Simulation summary

crystal & space group & theory & result \\
\hline
hexagonal CaMgNi & P-62m, hexagonal & r2SCAN & absorptive part of the interband relative permittivity at 0.5 eV 75; absorptive part of the interband relative permittivity at 0.75 eV 49; absorptive part of the interband relative permittivity at 1 eV 46; absorptive part of the interband relative permittivity at 1.25 eV 31; absorptive part of the interband relative permittivity at 1.5 eV 23; absorptive part of the interband relative permittivity at 2 eV 17 \\
tetragonal GeTa4Zn & P4/mcc, tetragonal & r2SCAN & absorptive part of the interband relative permittivity at 3 eV 17; absorptive part of the interband relative permittivity at 5 eV 10 \\